Simulation summary

compound & system & method & remark & direction-averaged optical permittivity \\
\hline
Pca2₁ Hf0.25Zr0.75O2 with 6.25% Mg on cation sites, compensated by vacancies on 3.12% of O sites & stress-free, Zr23Hf7Mg2O62 SQS supercell, one configuration & r2SCAN+rVV10 & not checked against measurements & 4.83 \\